Simulation summary

B2 H4 O6 Sr1 (C2/c, #15) | r²SCAN | hole effective mass along c 2.5 mₑ | hole effective mass along b 4.2 mₑ | effective hole mass parallel to a 14 mₑ
Ca4 O6 Pd1 (R-3c, #167) | r²SCAN | m_h (∥ ab) 3.4 mₑ | hole effective mass along c 3.9 mₑ
Ruddlesden-Popper K3Ni2F7 | r2SCAN+U | m_h (∥ ab) 30 mₑ
U3O6S2 (Amm2) | r2SCAN+U | hole effective mass along b 0.31 mₑ | hole effective mass along c 0.66 mₑ | effective hole mass parallel to a 4.1 mₑ
K3Tl3NiBr8 (R-3m) | r2SCAN+U+rVV10 | m_h (∥ ab) 2.2 mₑ | hole effective mass along c 0.56 mₑ
Ca2SiS4 (P21/m) | r²SCAN | hole effective mass along b 0.45 mₑ | hole effective mass m_h* at 4° to the [101] axis 1.7 mₑ | hole effective mass m_h* at 15° to the [10−1] axis 4.6 mₑ
Dy1 N2 Y1 (P4/mmm, #123) | r²SCAN | m_h (∥ ab) 0.48 mₑ | hole effective mass along c 0.50 mₑ
Cl8 Fe2 Na1 Tl3 (C2, #5) | r2SCAN+U+rVV10 | hole effective mass along b 35 mₑ
Ba2 H4 Pd1 (Pnma, #62) | r²SCAN | effective hole mass parallel to a 1.1 mₑ | hole effective mass along c 1.7 mₑ | hole effective mass along b 2.9 mₑ
F3 Ge1 In1 (P21, #4) | r2SCAN+rVV10 | m*_h (∥ [101]) 0.75 mₑ | hole effective mass along b 2.4 mₑ | hole effective mass m_h* at 2° to the [10−1] axis 6.4 mₑ
lithia (Li2O) (P42/mnm, #136) | r²SCAN | m_h (∥ ab) 5.0 mₑ | hole effective mass along c 0.84 mₑ
C5H12MgN2O9 (P-1, #2) | r2SCAN+rVV10 | effective hole mass parallel to a 2.4 mₑ | hole mass 3° off the (010) normal 33 mₑ